First-principles data

* Mg2Cd4SeSTe4 (Cm): HSE density 4.892 g/cm³, mean distance to the nearest neighbour 2.698 Å, lattice constant a 23.30 Å, lattice constant b 4.468 Å, lattice constant c 7.742 Å, β of the conventional cell 109.4 °
* monoclinic S7Sc2Si2 (C2/m): r²SCAN density 2.508 g/cm³, mean distance to the nearest neighbour 2.192 Å, lattice constant a 8.342 Å, lattice constant b 10.42 Å, lattice constant c 5.786 Å, β of the conventional cell 102.7 °